Computed values

crystal & symmetry & method & result & lab value \\
\hline
La2GeI2 & Pmmn, no. 59 & r2SCAN+rVV10 & net spin moment 0.00 μ_B/atom & - \\
Rh2InPb2 & P63/mmc, no. 194 & r²SCAN & mean atomic volume 22.3 Å3/atom & - \\
HfNbIr3Zn & P4/nmm, no. 129 & r²SCAN & mean atomic volume 15.6 Å3/atom & - \\
arsenic (As) & P-3m1, no. 164 & r²SCAN & formation enthalpy -0.01 eV atom⁻¹ & As (yellow): formation enthalpy = 3.53 kcal/mol (298 K, relative to gray As) \\